DFT results

Task: estimate the DFT-r2SCAN result for the iron gallium germanide Fe₅Ga₃Ge₂ (space group C2/m, #12) (elements: metals).
Answer: energy of the cheapest swap of two unlike atoms 0.04 eV